Simulation summary

| Formula | System | Theory | Shortest bond length from Bi to the ligand's carboxyl O [Å] | Longest bond length from Bi to the ligand's carboxyl O [Å] | Bond length from Bi to hydroxide [Å] | Shortest bond length from Bi to water [Å] | Longest bond length from Bi to water [Å] |
|---|---|---|---|---|---|---|---|
| aqueous [Bi(C2O4)(OH)(H2O)3] | pentagonal pyramidal, singlet, ligand bound by 2 carboxyl O; ligand, in any protonation state: oxalate | B3LYP-D4/C-PCM with no outer waters | 2.333 | 2.340 | 2.122 | 2.577 | 2.674 |